Calculated properties

La3Ti2N3O4 (space group I-4m2)
functional: r2SCAN+D3(BJ)
average electron effective mass: 0.49 mₑ

face-centered cubic tantalum metal
functional: DFT-PBE
mean density of states in a window of roughly ±0.2 eV centred on E_F: 1.230 states/eV per atom
mean carrier speed at the Fermi energy: 5.523 10⁵ m/s

Li2HfWO6 (space group P4/m)
functional: PET-MAD-S 1.6 (machine-learned potential)
shear modulus (VRH average): 88.80 GPa
E_VRH: 222.6 GPa
C11: 232.6 GPa
C12: 120.8 GPa
C13: 49.75 GPa
C33: 474.8 GPa

RbCuMnS2 (space group I-4m2)
functional: DFT-PBE
maximum spin magnetic moment on a single atom: 4.119 μB